Within r²SCAN with HSE06's shift, amorphous germanium-silicon-tellurium-selenium (11 at.% Ge, 37 at.% Si, 13 at.% Te and 39 at.% Se) (remark: a learned potential made the glass) is found to have a refractive index at 1550 nm of 2.743. Within r²SCAN with HSE06's shift, amorphous As8Te58S34 (remark: a learned potential made the glass) is found to have a refractive index at 1550 nm of 4.139. amorphous gallium-germanium-antimony-selenium (7 at.% Ga, 10 at.% Ge, 53 at.% Sb and 30 at.% Se) was studied in r²SCAN with HSE06's shift (remark: a learned potential made the glass), where its refractive index at 1550 nm equals 4.901. Within r²SCAN with HSE06's shift, amorphous germanium-selenium-sulfur (31 at.% Ge, 19 at.% Se and 50 at.% S) (remark: a learned potential made the glass) is found to have a refractive index at 1550 nm of 2.105. Within r²SCAN with HSE06's shift, amorphous indium-germanium-antimony-selenium (20 at.% In, 13 at.% Ge, 8 at.% Sb and 59 at.% Se) (remark: a learned potential made the glass) is found to have a refractive index at 1550 nm of 2.935. Within r²SCAN with HSE06's shift, amorphous germanium-antimony-selenium (6 at.% Ge, 6 at.% Sb and 88 at.% Se) (remark: a learned potential made the glass) is found to have a refractive index at 1550 nm of 2.772. Within r²SCAN with HSE06's shift, amorphous germanium-silicon-selenium (50 at.% Ge, 17 at.% Si and 33 at.% Se) (remark: a learned potential made the glass) is found to have a refractive index at 1550 nm of 3.804. amorphous gallium-antimony-tellurium (23 at.% Ga, 30 at.% Sb and 47 at.% Te) was studied in r²SCAN with HSE06's shift (remark: a learned potential made the glass), where its refractive index at 1550 nm equals 4.548.